DFT results

Compound; Space group; Case; Method; Remark; Result
Al2 As2 Ga1 Sb1; No. 44; -; PET-OMat-S (machine-learned potential); -; "Voigt–Reuss–Hill shear modulus 35.46 GPa; isotropic Young's modulus in the Voigt–Reuss–Hill (VRH) scheme 88.36 GPa; VRH Poisson's ratio 0.246; H_V (empirical estimate) 5.354 GPa; aggregate compressional wave velocity V_P 4.964 km s⁻¹; transverse sound velocity v_t of the polycrystalline aggregate 2.881 km s⁻¹"
Ba5Nb4O15; P-3m1; P substituting for O (site 3 of 3), 1 in 15; PBEsol; doubtful; "total spin magnetic moment of the cell 0.126 Bohr magnetons; maximum local spin moment 0.042 Bohr magnetons"